First-principles data

When a self-supporting film (orientation (0001), thickness 0.8 nm) of MoP (P-6m2, #187) (5 atomic layers, Mo-terminated on both sides, ordered O adlayer of 5.5 atoms/nm² on the top surface, T = 300 K, transport along [1-100]) is calculated with RPBE on rescaled r2SCAN geometries (remark: not checked against measurements; for the clean film: functionals differ widely on its moments), the ballistic conductance ratio G/G_clean (same crystallographic direction) is 0.645.